Computed values

Task: estimate the r2SCAN meta-GGA result for V2LaRb3O8 (P21/m, No. 11).
Answer: enthalpy of formation -2.80 eV atom⁻¹

Q: What does r2SCAN meta-GGA give for PtCa2P2 (C2/m, No. 12)?
A: The interband ε_2 at 3 eV is 7.6 and the interband ε_2 at 5 eV is 7.1.